First-principles data

r²SCAN run on MnSi2 in I4/mmm, (001) surface, 11.0 Å film finished: density of states within about 0.2 eV of the Fermi level = 0.428 states/eV per atom, spin polarisation near the Fermi level = -37.87 %, largest spin moment on one atom = 2.393 μB
r2SCAN+rVV10 run on TiW2NbSe8 in P-6m2, neutral Nb-on-W antisite, 36-atom cell finished: mean outward shift of the defect site's first shell of neighbours = 0.040 Å, largest shift of a host atom = 0.046 Å
optPBE-vdW run on Mg3Y3RhPd2(10-10) surface in P-62m, 19.0 Å film finished: density of states within about 0.2 eV of the Fermi level = 0.737 states/eV per atom
PET-OMat-S (machine-learned potential) run on Zn2WMoN4 in P-6m2 finished: shear modulus (Hill average) = 67.01 GPa, Young's modulus (Hill average) = 185.6 GPa, elastic constant C11 = 486.3 GPa, elastic constant C12 = 229.7 GPa, elastic constant C13 = 126.4 GPa, elastic constant C33 = 483.1 GPa
revM11 run on CsAg3Se2 in C2/m finished: computed widest gap near the Fermi level = 5.593 eV, computed gap between filled and empty levels = 5.593 eV
HSE run on In5Al3Sb8 in Cm, neutral Sb interstitial, 48-atom cell, from the pure elements (remark: doubtful: it includes the strain energy of another functional's geometry) finished: formation energy = 2.64 eV
GGA-PBEsol run on PtTe2 in Pa-3, neutral Te interstitial, 24-atom cell, Pt-rich (remark: doubtful) finished: formation energy = 4.28 eV
HISS run on CaBi2S4, neutral Bi vacancy defect in a sheet, 28-atom cell finished: computed widest gap near the Fermi level = 1.769 eV, computed gap between filled and empty levels = 1.769 eV, net spin moment of the cell = 1 μB, largest spin moment on one atom = 0.328 μB